Computed values

1. trigonal ordered Mg₀.₅Zn₀.₅O(11-20) surface [P3m1, No. 156], 4.9 Å film: HSE06+D3(BJ) ionization potential 6.78 eV
2. monoclinic ordered Ga₀.₇₅Al₀.₂₅P₀.₅As₀.₅ [Pm, No. 6], under +1.6% of biaxial strain in the (001) plane (on the ordered crystal's own axes): DFT-PBE lattice constant a 5.703 Å, cell parameter along the b axis 4.040 Å, unit-cell edge length c 7.899 Å